Compound; System; Functional; Result
otherwise clean AlSb(110); "reaction H2(g) + Cl* → H* + HCl(g) (exchange with a surface group; the molecule's H atom bonds to the surface group's Cl atom, and the rest of the molecule stays on the surface) at a surface Al atom, a neighbouring Sb bears H, 1.61 nm² cell"; r2SCAN+rVV10; "zero-point correction to the activation barrier (from the start of the path) 0.02 eV; zero-point correction to the transition-state energy (relative to the separated reactants) 0.08 eV; zero-point correction to the reaction energy (from the separated reactants to the separated products) 0.05 eV"
Ta(110) at a terrace loading of 0.8 F/nm²; etch step *TaF + *F → TaF2(g) (the Ta is an adatom, and takes F from the terrace), 1.23 nm² cell; r2SCAN+rVV10; zero-point correction to the activation barrier 0.00 eV